AlB2-type MnB₂ | r2SCAN+rVV10 | magnetization M 0.00 μ_B/atom [experiment: saturation moment per atom 0.19 μB (per Mn atom, corrected for Mn3B4 impurity)]